| compound | case | functional | remark | quadrupole coupling C_Q of ¹¹⁵In [MHz] |
|---|---|---|---|---|
| amorphous In-Ga-O with In:Ga = 2:1 | In atom (bonded to 6 O; 3.87 Å from the defect) at an O vacancy holding two H (charge +2; as one H on metal and a hydroxyl; the missing O was bonded to 1 In and 2 Ga; nearest metals Ga at 2.0 Å, Ga at 2.1 Å, In at 2.4 Å, In at 3.0 Å and Ga at 3.7 Å) | HSE06 on r2SCAN geometries | such values missed their lab check, which had only other elements; a learned potential made the glass | 208 |